First-principles data

| Formula | Space group | System | Method | Remark | Result |
|---|---|---|---|---|---|
| ordered Mg0.8Zn0.2Se | I-4m2 | - | PBEsol+U | - | volume 25 Å^3/atom |
| Pb5 Rh4 Sn3 | P-43m | - | GGA-PBEsol | doubtful | formation energy referenced to the Fm-3m phases of RhSn2 and RhPb2 20.28 meV atom⁻¹ |
| theta-MnN | I4/mmm | -3% uniaxial strain along [110] | PBEsol+DMFT | - | largest persistent d-electron local moment in the paramagnet 3.666 Bohr magnetons; instantaneous d-shell moment (maximum over sites) 3.849 Bohr magnetons |
| Ge4 Hf1 Nb3 Ta4 | Amm2 | - | r²SCAN | - | mean bond length at the Nb site for 5-fold coordination 2.737 Å |
| Sc3CuAl3Ge2 | P-62m | - | AM05 | - | computed band gap 0.0 eV |
| Nb5Hf | C2/m | - | HSE | without LO-TO splitting | highest optical phonon frequency at Γ 197 cm⁻¹ |
| Sr4NBiO | I4mm | - | GGA-PBEsol | - | computed minimum direct energy gap 0.362 eV |
| K2 Se4 Tl1 V1 | I-42m | at a pressure of 0.5 GPa | GGA-PBEsol | doubtful | static ε_r 14 |
| Cu2 K2 S1 Se1 | C2/m | - | r2SCAN0 | doubtful: it includes the strain energy of another functional's geometry | formation energy referenced to the P63/mmc phases of KCuSe and KCuS 2.634 meV atom⁻¹ |
| Au2 Cl1 Cs1 H1 Rb3 | Pm | - | HISS | - | directionally averaged hole effective mass (harmonic mean) 0.936 m₀; VRH shear modulus G 5.61 GPa; modulus of elasticity (Hill average) 14.32 GPa; max. Γ phonon freq. (computed cell) 474.3 cm⁻¹; formation energy referenced to the P2/m phases of Cs4Au2HCl and Rb4Au2HCl 1.175 meV atom⁻¹; Poisson's ratio (Voigt–Reuss–Hill average) 0.276 |
| Nb6Cr | C2/m | +1% uniaxial strain along [100] | GGA-PBEsol | - | near-Fermi-level density of states (DOS, window half-width ≈ 0.2 eV) 1.273 states/eV per atom; strain energy 0.463 meV atom⁻¹; uniaxial stress (tension positive) 0.786 GPa |
| Cl2 O1 S1 | P2_1/m | at a pressure of 2 GPa | rVV10 | without LO-TO splitting | highest optical phonon frequency at Γ 1176 cm⁻¹ |
| C1 N1 Nb1 Ti1 | P4mm | - | GGA-PBEsol | - | K_0 305 GPa |
| ordered Sn0.5Ge0.5O2 | I4_1md | - | GGA-PBEsol | doubtful | static ε_r 17 |
| Al1 Ga3 In1 P5 | Imm2 | - | GGA-PBEsol | - | directionally averaged hole effective mass (harmonic mean) 0.232 m₀; VRH shear modulus G 45.92 GPa; modulus of elasticity (Hill average) 115.9 GPa; Poisson's ratio (Voigt–Reuss–Hill average) 0.262; Vickers hardness (empirical model) 6.933 GPa |
| Cr1 Cu2 N1 Sc1 | P4/mmm | - | r²SCAN | doubtful | Debye temperature from elastic constants 365.1 K |